Computed values

alpha-Al2O3, Cu interstitial
functional: PBE0
remark: the host may rearrange around Cu_i(-1)
(−/+) defect level above the top of the valence band: 7.62 eV

Hf2Co12P7(11-20) surface (space group P-6, #174), outermost layer Co, subsurface HfP (out of Hf2P), Co, CoP and CoP
functional: DFT-r2SCAN
E_vac − EF: 4.17 eV

ZrCuSi(001) surface (space group Pnma, #62), outermost layer Cu, subsurface Si
functional: DFT-r2SCAN
E_vac − EF: 4.50 eV

Ga4SnO8 (space group C2/m, #12), (Ga_Sn + Sn_Ga) defect complex, charge: 0
functional: DFT-r2SCAN
energy cost of swapping two nearby atoms: 0.32 eV